DFT results

Cu2O(100) with 5.6 bridging OH per nm² (a model of copper's native oxide), carrying the product of O-H* + CoCp2 → O-Co(C5H5)* + CpH, H2 adsorbed, 1.43 nm² cell by r2SCAN+rVV10 (remark: a bond of the adsorbed molecule is much longer than in the gas; the precursor's own reaction is doubtful) → shortest adsorbate–surface H–Co distance (H of the adsorbate, Co of the surface) 1.55 Å, Δd/d0 of the molecule's most elongated H-H bond upon adsorption 22 %, total Bader charge of the adsorbed molecule -0.08 e